First-principles data

Q: What does RPBE on r2SCAN geometries give for chromium diffusing interstitially in tungsten carbide (space group P6̄m2) (remark: not checked against measurements)?
A: The migration barrier (within the (001) plane) is 2.65 eV, the upper bound on the migration barrier (in all three dimensions) is 3.53 eV and the solution energy at the highest saddle (against bulk Cr) is 10.18 eV.

Task: estimate the hybrid DFT (HSE06) result for a defect pair of nitrogen on the oxygen site and a lithium interstitial in α-quartz silica (charge +1, spin 1/2, about C1 symmetry, nucleus: N with 2 Si at 1.72 to 1.73 Å and 1 Li at 2.00 Å, part of the defect and with the most spin).
Answer: isotropic ¹⁴N hyperfine coupling a 25.2 MHz, axial ¹⁴N hyperfine coupling b (A∥ = a + 2b) 39.9 MHz, quadrupole coupling eQVzz/h of ¹⁴N 5.77 MHz, field-gradient asymmetry η 0.53, net spin on the atom (in its Voronoi cell) 0.874 electrons and net s spin on the atom (in its PAW sphere) 0.020 electrons